Calculated properties

1. tetragonal Ru₂VO₆ in P4̄2₁m, no. 113: rMS-RPBEl (remark: doubtful: it includes the strain energy of another functional's geometry) relative energy E_rel (reference: P42/mnm ordering) -26.09 meV per atom
2. PdTa2O6 in P-421m: LDA (remark: doubtful: it includes the strain energy of another functional's geometry) relative energy E_rel (reference: P42/mnm ordering) 21.01 meV per atom